Simulation summary

* Cl-terminated Si(100)-(2×1), one Cl per dimer atom, etch step (*Ge)2(*GeCl)SiCl + Cl(g) → (*Ge)(*GeCl)SiCl2 + *Ge• (Cl• breaking the Si-Ge back bond, from the Si side; Ge in place of three of the site's Si neighbours), 1.18 nm² cell: r²SCAN+rVV10 (remark: its electronic state is in doubt; without the halogen atom's spin-orbit coupling) ZPE correction to the reaction energy (separated reactants → product) 0.03 eV
* (0001) surface of β-Si3N4 covered with NH2 (6.0 nm⁻²) and NH (6.0 nm⁻²), reaction N-H* + N-Zr(C5H5)(NMe2)2* → (N)2Zr(C5H5)(NMe2)* + HNMe2 (later ligand exchange; following N-H* + ZrCp(NMe2)3 → N-Zr(C5H5)(NMe2)2* + HNMe2; the grafted Zr is bonded to one NH of the surface), 1.50 nm² cell: r²SCAN+rVV10 (remark: may be largely strain) zero-point contribution to the reaction energy, products at infinite separation -0.03 eV
* ZrF4 (β polymorph), (-111) surface, ligand transfer F* + HCOOH → HCOO* + HF, which hands HCOO to a top Zr atom (originally bonded to 6 F), 1.80 nm² cell: r²SCAN+rVV10 (remark: the product has a lower form) change in zero-point energy from the separated reactants to the separated products -0.09 eV
* Ta(110) surface, no adsorbates or surface termination groups, reaction AlCl3 → AlCl2* + Cl* (dissociative adsorption), 1.23 nm² cell: r²SCAN+rVV10 (remark: other bonds change too) ZPE correction to the reaction energy, separated reactants → product 0.00 eV